Computed values

HSE06 run on In4Al2S9 [No. 4] finished: calculated band-gap energy = 3.16 eV
r2SCAN+U run on Mg8AlV15O32 [No. 166] finished: calculated band-gap energy = 1.44 eV
r2SCANh run on Sr7Ag7CuHg(AsO4)8 [P1] finished: calculated band-gap energy = 1.62 eV
HSE06 run on Ba4Zr3TeO12 [Im-3m] finished: calculated band-gap energy = 2.76 eV